{"formula": "BiOI", "case": "2D sheet, +2.25% equibiaxial in-plane strain", "xc": "rSCAN", "electron affinity (EA) [eV]": 5.13}
{"formula": "TiRe2S4Se2", "sg": "P3m1", "xc": "r2SCAN+D3(BJ)", "V/N [Å3/atom]": 20.0}
{"formula": "Zr2MoGe2", "sg": "P4/mbm", "case": "+2% (100) biaxial strain", "xc": "r2SCAN meta-GGA", "strain energy [meV/atom]": 8.846, "⟨σ∥⟩ (tension positive) [GPa]": 4.241}
{"formula": "FeCo5Al4", "sg": "P4/mmm", "case": "at a pressure of 20 GPa", "xc": "DFT (PBEsol)", "near-Fermi-level density of states (DOS, window half-width ≈ 0.2 eV) [states/eV per atom]": 0.452, "spin polarization P close to the Fermi level [%]": -5.60, "largest local spin magnetic moment μ_spin [Bohr magnetons]": 2.651, "magnetocrystalline anisotropy per atom (positive favours an easy axis over an easy plane) [meV/atom]": 0.009, "magnetocrystalline anisotropy energy density (positive for an easy axis) [MJ/m³]": 0.134, "orbital moment of the most magnetic element [Bohr magnetons]": 0.044}
{"formula": "AgPtCuAl5", "sg": "P4mm", "xc": "rSCAN", "near-Fermi-level density of states (DOS, window half-width ≈ 0.2 eV) [states/eV per atom]": 0.276}
{"formula": "Rh5Pt", "sg": "Cmmm", "xc": "r2SCAN meta-GGA", "ΔEf [eV atom⁻¹]": -0.02}
{"formula": "CsBrCl2", "sg": "P6_3/mmc", "case": "+3% (0001) biaxial strain", "xc": "vdW-DF", "CBM effective mass [mₑ]": 2.76}
{"formula": "Sc4SbTe2Se", "sg": "I4/mmm", "xc": "SOGGA", "near-Fermi-level density of states (DOS, window half-width ≈ 0.2 eV) [states/eV per atom]": 0.562}
{"formula": "MgCdScN", "sg": "R3m", "xc": "HSE06 hybrid DFT", "remark": "doubtful: it includes the strain energy of another functional's geometry", "ΔEf [eV atom⁻¹]": -0.13}
{"formula": "MoAl5", "sg": "R32", "xc": "r2SCAN meta-GGA", "density [g/cc]": 4.220, "average nearest-neighbor distance [Å]": 2.712, "unit-cell parameter a [Å]": 4.898, "unit-cell parameter c [Å]": 13.12, "mean Mo-site bond distance (CN = 12) [Å]": 2.771, "experiment": "MoAl5 (phase not stated): density = 3.981 g/cm³ (X-ray)"}
{"formula": "Zr3Bi2Ga", "sg": "Cmcm", "xc": "DFT-LDA", "near-Fermi-level density of states (DOS, window half-width ≈ 0.4 eV) [states/eV per atom]": 0.860}
{"formula": "Mn6GaSn", "sg": "P4/mmm", "xc": "r2SCAN meta-GGA", "remark": "not the ground state", "net magnetization [μB per atom]": 2.74}